First-principles data

| Compound | Symmetry | Case | Method | Calculated E<sub>g</sub> (direct) [eV] |
|---|---|---|---|---|
| MgCd<sub>4</sub>O<sub>5</sub> | I4/mmm, tetragonal | (001) facet, 11.5 Å slab | DFT-HSE06 | 2.377 |